Li₄Fe₅(PO₄)₆ (P-1) (element: Li) was studied in r²SCAN+U, where its E_hull after complete Li extraction equals 118 meV/atom.